HSE06 ΔSCF on r2SCAN+rVV10 geometries run on amorphous SiO2 with 4.1 OH per nm², O atom (in C2F3O2; bonded to C, and to Si of the surface) of the adsorbed product of the step OH* + CF3COOH → O2CCF3* + H2O, coverage 0.69 per nm² (remark: its lab check passed, but had no case like this; one small patch, and a learned potential made the glass; the surface is metastable, as it has a lower form; the product may have lower forms) finished: O 1s BE (vs. E_vac of the adsorbate-free surface, one-point calibration to experiment) = 539.82 eV, binding energy offset of the oxygen 1s photoemission peak from the substrate's own peak = 1.65 eV